* SrHfIr2Al (space group I-4m2, No. 119), point defect Zr_Hf, 1-in-5 replacement: GGA-PBEsol substitution energy 0.09 eV
* CaCo6As4 (space group P-6m2), Pd substituting for Co (11-fold site), 1 in 18: r2SCAN+rVV10 (remark: doubtful: the cells may be in different spin or electronic states, so their differences needn't come from the stated change) substitution energy -0.12 eV